Calculated properties

Calculations on interstitial Cl in Ta2AlC in P63/mmc (under 1 bar each of HCl and H2, if no compound forms) with RPBE on rescaled r²SCAN geometries (remark: not checked against measurements) yield a base-10 logarithm of the solid solubility of chlorine at 100 °C in atoms per matrix atom of -52.4, a base-10 logarithm of the solid solubility of chlorine at 400 °C in atoms per matrix atom of -31.6 and a base-10 logarithm of the solid solubility of chlorine at 800 °C in atoms per matrix atom of -21.9.

With PBEsol on rescaled r²SCAN geometries, we obtain for interstitial Cl in RhSi in Pnma (Cl takes a site of Si and pushes that atom out, under 1 bar of Cl2, if no compound forms) (remark: not checked against measurements) a base-10 logarithm of the solid solubility of chlorine at 100 °C in atoms per matrix atom of -71.5, a base-10 logarithm of the solid solubility of chlorine at 400 °C in atoms per matrix atom of -41.8 and a base-10 logarithm of the solid solubility of chlorine at 800 °C in atoms per matrix atom of -27.9.

Calculations on Cl_{i} in tetragonal ruthenium dioxide in P42/mnm (Cl takes a site of O and pushes that atom out, under 1 bar of Cl2, if no compound forms) with PBEsol on rescaled r²SCAN geometries (remark: not checked against measurements; run without spin, though r2SCAN would give the crystal moments) yield a base-10 logarithm of the solid solubility of chlorine at 100 °C in atoms per matrix atom of -72.4, a base-10 logarithm of the solid solubility of chlorine at 400 °C in atoms per matrix atom of -42.2 and a base-10 logarithm of the solid solubility of chlorine at 800 °C in atoms per matrix atom of -28.2.